a 3-layer stack of MoSe2 in AbA CaC AbA stacking, sites lettered from the bottom, anions in capitals | r2SCAN+rVV10 (remark: not checked against measurements) | V_2 − V_1 (mean electrostatic potential at each layer's atoms, layers numbered from the bottom): 54.2 mV | areal density of electrons transferred upward from layer 1 to layer 2: -1.60 ×10¹² cm⁻² | V_3 − V_2 (mean electrostatic potential at each layer's atoms, layers numbered from the bottom): -54.2 mV | areal density of electrons transferred upward from layer 2 to layer 3: 1.60 ×10¹² cm⁻²
adsorbate-free Cu (111) facet, surface Cu atom (bonded to 9 Cu, and to Mo of the adsorbate; level with the adsorbate-free surface's top heavy atom) beside the adsorbed product of the step MoO2Cl2 → MoO2Cl* + Cl*, adsorbed at an areal density of 1.14/nm² | r2SCAN on r2SCAN+rVV10 geometries (remark: the product may have lower forms) | Bader effective charge of copper in the ground state: -0.19 e | Bader charge on core-ionised Cu, counting the hole's positive charge: 0.30 e
an isolated pair of neutral W and Pb atoms, lowest electronic state found, spin-unrestricted | scalar-relativistic ωB97M-V (remark: unlike r2SCAN's) | N↑ − N↓ at 1.2 Å separation: 0.00
HCOO on Ru(101̄1), simulation cell of 0.93 nm² in the surface plane | RPBE//rev-vdW-DF2 | coverage-dependent average formation energy per adsorbate, θ = 7.6 nm⁻², relative to H₂O, CH₄ and H₂ in the gas phase: 1.81 eV | coverage-dependent average formation energy per adsorbate, θ = 8.6 nm⁻², relative to H₂O, CH₄ and H₂ in the gas phase: 2.13 eV | coverage-dependent average formation energy per adsorbate, θ = 10.8 nm⁻², relative to H₂O, CH₄ and H₂ in the gas phase: 2.76 eV
bare W(110), reaction Mo(NMe2)4 → Mo(NMe2)3* + NMe2* (Mo(NMe2)4 = tetrakis(dimethylamido)molybdenum) at a full inhibitor layer of (dimethylamino)trimethylsilane (bound by SiMe3(NMe2) → SiC5H14N* + ½ H2; 2.0 per nm²), 1.48 nm² cell | r2SCAN+rVV10 (remark: the inhibitors move aside, over an unknown barrier) | Bader charge on the reacting W atom in the transition state: -0.05 e | Bader charge on the reacting Mo atom in the transition state: 1.67 e | Bader charge on the reacting N atom in the transition state: -1.16 e
amorphous InGaZnO₄, In atom (bonded to 5 O at 2.07 to 2.34 Å), defect-free quenched configuration #8 | LAK on r2SCAN geometries (remark: such values missed their lab check, which had only other elements; a learned potential made the glass) | ¹¹⁵In nuclear quadrupole coupling constant (C_Q): 254 MHz
half-monolayer (2×1) phase of O in triply coordinated sites on Mo(110), O atom (in CH3O3S; bonded to S; accepting an H bond from O) of reacted MeSO3H (split into CH3O3S (on Mo) and H (on O)), adsorbed at an areal density of 0.89/nm² | r2SCAN ΔSCF on r2SCAN+rVV10 geometries (remark: not checked against measurements; other products may be lower) | core-level O 1s binding-energy shift (relative to O bonded to S in gaseous MeSO3H, after adding the adsorbate-free surface's work function): -0.89 eV | initial-state part of the O 1s shift (relative to O bonded to S in gaseous MeSO3H, after adding the adsorbate-free surface's work function): 1.34 eV | final-state (screening) part of the O 1s shift (relative to O bonded to S in gaseous MeSO3H, after adding the adsorbate-free surface's work function): -2.23 eV
β-Si₃N₄ (P6₃/m), nitrogen-site carbon, N(2c) site on the threefold axis, neutral charge state, 1 unpaired electron, directionally averaged | HSE06 (partly with r2SCAN force constants) + T-matrix and Boltzmann transport (remark: the same calculation in r2SCAN missed its lab check; leaves out scattering by the defect's spin or reorientation; this method makes the pure crystal's conductivity far too high) | 300 K lattice thermal conductivity at a defect density of 1E17 cm-3: 204 W m-1 K-1 | lattice thermal conductivity at 300 K for a defect concentration of 1 × 10¹⁸ cm⁻³: 204 W m-1 K-1 | kL (300 K, defect conc. 1e19 cm⁻³): 201 W m-1 K-1 | lattice thermal conductivity at 300 K for a defect concentration of 1 × 10²⁰ cm⁻³: 178 W m-1 K-1 | lattice thermal conductivity κL (300 K, 1e21 defects/cm³): 107 W m-1 K-1
gas-phase reaction Hf(CH3O)3Cp + HOSiH2OSiH2OH → Hf(OSiH2OSiH2OH)(CH3O)3 + CpH, path: direct proton transfer from the second OH; second reactant: a molecular model of a pair of neighbouring silanols; surface modeled: silica | PBE0-D3(BJ)//ωB97X-D3(BJ) (remark: not checked against measurements) | H(TS) − ΣH(isolated starting reactants) at 298 K for step 2 of 2 on the singlet path: -7.7 kJ/mol
a-HfO₂, one He atom, TS for passage through one cell's bottleneck, a ring of 4 Hf and 4 O, centre 1.2 Å from the closest atom of the undisturbed matrix, closest approach of He to Hf 2.06 Å | r2SCAN+rVV10 (remark: a learned potential made the glass; bonds of the glass change) | net Bader charge of the helium atom: -0.04 e | max. glass-atom displacement: 1.08 angstrom | distortion energy of the glass matrix: 1.08 eV
clean Si(001)-(2×1) surface, band of the symmetric C-H stretch of CH3 bonded to Si (one mode per cell) at the reacting site after the step SiH3CH3(g) → SiH2CH3* + H* (at neighbouring atoms of two dimers in one row (bare Ge and bare Ge)), lateral cell size 2.4 nm² | GGA-PBEsol (remark: the product may have lower forms) | mean length of the bonds involved in the stretch: 1.104 angstrom
B diffusion into the Rh(111) surface, 1.8 B atoms/nm², from the lowest-energy site within 2.15 Å below the surface to the lowest-energy site at a depth of 2.15–4.3 Å | BEEF-vdW on rescaled rev-vdW-DF2 geometries (remark: not checked against measurements) | effective barrier for the overall process, ZPE not included: 2.74 eV
Si₀.₅Ge₀.₅(100)-2×1 with 1 ML of H (one on every dimer atom), Cl atom (bonded to Al; one of 3 alike) of intact adsorbed AlCl3, adsorbed at an areal density of 0.82/nm² | PBEsol ΔSCF on r2SCAN+rVV10 geometries (remark: its lab check passed, but had no case like this; one random arrangement of the alloy) | BE(Cl 2p3/2) relative to E_vac of the surface prior to adsorption (single-line experimental calibration): 203.81 eV
initially unpassivated platinum (111) surface with iodine adsorbed to an areal density of 7.5 atoms/nm², reaction 1/2 I2(g) → I(surface), lateral cell area of 0.80 nm² | rev-vdW-DF2//r2SCAN+rVV10 (remark: r2SCAN+rVV10 missed its lab check; a rebuilt layer, which a real surface needn't reach; r2SCAN+rVV10's magnetism here may be an artefact) | mean reaction energy between zero coverage and this coverage: -1.24 eV | average reaction energy from 5.0 per nm² to this coverage: -0.45 eV
a-SiO₂, reaction Si-O + HBr → Si-Br + H-O of one molecule with one Si-O bond, site selected for a low-lying product state, Si–O distance 1.62 Å, first shell of 4 O for the attacked Si and 2 Si for the leaving O, Si–O–Si = 143° | PBE0-D3(BJ) on r2SCAN+rVV10 geometries (remark: not checked against measurements; a learned potential made the glass) | reactant complex energy with respect to the isolated molecule and the empty glass: -0.33 eV
YRhGe (Pnma), after r2SCAN structural relaxation, unit cell with b < a < c | r2SCAN + spin-orbit coupling + Boltzmann transport with a constant mean free path (remark: not checked against measurements) | three-axis average of the transverse orbital MR at a field-mean free path product of 100 T nm: 1.2 % | three-axis average of the transverse orbital MR at a field-mean free path product of 1000 T nm: 28 % | longitudinal orbital magnetoresistance Δρ/ρ at Bℓ = 100 T nm, averaged over three axes: 0.32 % | longitudinal orbital magnetoresistance Δρ/ρ at Bℓ = 1000 T nm, averaged over three axes: 8.6 %
3C-SiC, silicon-site antimony, defect charge of +1 | r²SCAN | antimony–carbon distance for the 4 closest carbon neighbors: 2.06 angstrom | longitudinal force constant ΦL(Sb–C) for the 4 C atoms nearest to Sb: 13.4 eV/Å²
zinc blende GaN doped with 20.8% Sc on the cation sites, 0 GPa, Ga₃₈Sc₁₀N₄₈ quasirandom supercell, single configuration | r2SCAN+rVV10 | effective coordination number (ECN) of Ga: 4.0 | average length of bonds to Ga: 1.956 angstrom | effective coordination number (ECN) of Sc: 4.0 | average length of bonds to Sc: 2.067 angstrom | effective coordination number (ECN) of N: 3.9 | average length of bonds to N: 1.973 angstrom
non-crystalline In–Ga–Zn oxide with [In]:[Ga]:[Zn] = 1:3:6, O atom (bonded to 1 Ga and 3 Zn; 2.89 Å from the defect) at an O vacancy (charge 0; the missing O was bonded to 1 Ga and 3 Zn; nearest metals Zn at 2.1 Å, Zn at 2.1 Å, Zn at 2.5 Å, Ga at 2.6 Å and Ga at 3.1 Å) | r²SCAN (remark: such values missed their lab check; a learned potential made the glass) | electric quadrupole coupling constant C_Q of the O-17 nucleus: 3.65 MHz | asymmetry parameter η of the electric field gradient tensor: 0.84
Ti(CH₃)(NH₃)Cl₃ adsorbate on the N/Ti-terminated TiN(100) facet | rev-vdW-DF2 | maximum Ti-Cl bond length within the adsorbate: 2.48 angstrom | Ti-N bond length of the adsorbed species: 2.31 angstrom
Al (Fm3̄m), freestanding [100]-oriented nanowire, 1.51 nm in diameter,, 45 atoms per unit cell | r²SCAN (remark: this method missed its lab check on elements' work functions) | work function Φ: 4.21 eV
the FeB-type TiSi(010) / 7.7 O atoms per nm² / FeB-type TiSi(010) junction, listed from the bottom up, close-packed rows parallel | RPBE (remark: the same calculation in r2SCAN missed its lab check; an idealized interface; the parted faces rebuild) | separation energy per unit area at the weakest plane: 1.47 J/m2
amorphous ternary oxide containing indium and gallium in a mole ratio of 1 to 5, O atom (neighbours Ga at 1.93 Å (which has 4 O), Ga at 2.17 Å (6 O), In at 2.19 Å (6 O), In at 2.36 Å (6 O); 2.62 Å from the defect) at an O vacancy holding two H (charge +1; as H2; the missing O was bonded to 3 Ga; nearest metals Ga at 2.2 Å, Ga at 2.2 Å, Ga at 2.5 Å, In at 3.5 Å and Ga at 3.7 Å) | LAK on r2SCAN geometries (remark: not checked against measurements; a learned potential made the glass; it may ionize in a larger cell; this form is never the stable one in HSE06) | one-third of the trace of the ¹⁷O hyperfine tensor: -46.9 MHz | smallest-magnitude principal value of the ¹⁷O hyperfine tensor: -38.8 MHz | intermediate-magnitude ¹⁷O A-tensor principal component: -38.8 MHz | ¹⁷O hyperfine principal value (largest in magnitude): -63.1 MHz
Mg-doped wurtzite ZnO with Mg on 41.7% of cation sites, stress-free, single Zn₂₈Mg₂₀O₄₈ special quasirandom structure, collective polarization reversal through the hexagonal-BN-like intermediate | HSE06 on r2SCAN+rVV10 geometries | theoretical band gap (at the transition state): 3.59 eV
tetragonal (P4mm) BaTiO₃(001) sandwiched between short-circuited Al(001) electrodes, 17 cation planes thick, ending in BaO, fcc Al strained to fit the film, abrupt single-domain model, planes counted from the interface that the polarization points away from | r2SCAN+rVV10 (remark: not checked against measurements; an electrode reconstructed) | polar cation–anion off-centring along the film normal in cation layer 1: 0.52 angstrom | polar cation–anion off-centring along the film normal in cation layer 2: 0.19 angstrom | polar cation–anion off-centring along the film normal in cation layer 3: 0.16 angstrom | polar cation–anion off-centring along the film normal in cation layer 4: 0.16 angstrom | polar cation–anion off-centring along the film normal in cation layer 5: 0.12 angstrom | polar cation–anion off-centring along the film normal in cation layer 6: 0.13 angstrom
decomposition of adsorbed Al(C₂H₅)₂ to adsorbed Al(C₂H₅) and adsorbed C₂H₅ on Al/Rh-terminated RhAl(110) | optB88-vdW//rev-vdW-DF2 (remark: this method puts whole depositions too far uphill) | ΔE of reaction with adsorbates at infinite separation: -0.22 eV
oxygen-vacancy–nitrogen complex near the interface of an amorphous Al₂O₃ film on amorphous InGaZn₄O₇, 0.2 Å into the a-InGaZn₄O₇ from interface 2 | r²SCAN (remark: one site in one model; a lower structure may be missing; not checked against measurements) | energy required to remove the N atom to a free neutral atom at fixed defect charge +2: 2.82 eV | binding energy of N relative to a free N atom (positive if bound), Fermi level at midgap of amorphous InGaZn₄O₇: 2.82 eV | detachment energy of nitrogen as a free atom when the Fermi level lies at the conduction band edge of amorphous InGaZn₄O₇: 4.39 eV
S substituting for Si at the (211) twin boundary in C11b WSi2, one solute atom per 0.85 nm² | GGA-PBEsol (remark: not checked against measurements) | solute segregation energy to the energetically preferred site from a substitutional site in bulk WSi₂ (negative if bound): -1.24 eV
the gas-phase dissociation Re(OH)2⁺ → Re(OH) + OH⁺ | ωB97M-V//ωB97X-D3(BJ) (remark: not checked against measurements; a ground state's spin is unsure) | D(0 K): 9.90 eV
Ge(110) surface with each topmost Ge atom bonded to one H atom, etch step (*Ge)(*GeH)2GeH + HF(g) + H2O(g) → (*Ge)(*GeH)GeHF + *GeH2 + H2O(g) (HF breaking the Ge-Ge chain bond, with H2O as the proton's relay), periodic slab with a lateral area of 1.36 nm² | transition-state theory on rev-vdW-DF2//r2SCAN+rVV10 (remark: r2SCAN+rVV10 missed its lab check on barriers; a lower path may exist) | log10(k/s⁻¹) for barrier crossing from the adsorbed state at 25 °C: -21.2 | log10(k/s⁻¹) for barrier crossing from the adsorbed state at 250 °C: -7.7 | log10(k/s⁻¹) for barrier crossing from the adsorbed state at 600 °C: -0.6
gas-phase reaction AlCl2(OiPr) → AlCl(OiPr) + Cl | PBE0-D3(BJ) (remark: not checked against measurements) | reaction enthalpy for bond cleavage at 298 K: 476.2 kJ/mol | reaction entropy ΔSr (298 K, 1 bar): 137 J/(mol K)
reaction [Ga(C₂H₄NO₂)(H₂O)₄]²⁺ + C₂H₄NO₂⁻ ⇌ [Ga(C₂H₄NO₂)₂(H₂O)₂]⁺ + 2 H₂O in aqueous solution, ligand, in any protonation state: glycinate | PBE0-D3(BJ)/SMD//B3LYP-D4 with no outer waters (remark: the same calculation in ωB97M-V/SMD missed its lab check; the method's mean absolute error on like measurements is 8.8 log units) | binding constant expressed as log10 K at 25 °C: 20.5